{"formula": "Sr2STe", "sg": "P4/mmm", "xc": "DD-PBE0", "calculated direct band gap [eV]": 3.014}
{"formula": "tetragonal La2Pt", "sg": "No. 140", "xc": "HSE06", "c33 [GPa]": 69.47, "c44 [GPa]": 9.05, "Poisson's ratio (Hill)": 0.385, "longitudinal acoustic velocity (polycrystalline average) [km/s]": 2.914, "shear sound speed (polycrystalline) [km/s]": 1.260, "θ_D from the mean sound velocity [K]": 136.8}
{"formula": "orthorhombic FeC2", "sg": "No. 58", "case": "in the unit cell of FeN2", "xc": "AM05", "average DOS within approximately ±0.4 eV of the Fermi level [states/eV per atom]": 0.794, "spin polarization near the Fermi level [%]": -31.53, "maximum local spin moment [Bohr magnetons]": 0.353}
{"formula": "Ti3SiC", "sg": "Pm-3m", "xc": "PET-OMat-S (machine-learned potential)", "Hill shear modulus [GPa]": 52.45, "isotropic Young's modulus in the Voigt–Reuss–Hill (VRH) scheme [GPa]": 141.3, "c11 [GPa]": 243.7, "c12 [GPa]": 109.5, "c44 [GPa]": 44.44, "Poisson's ratio (Hill)": 0.347}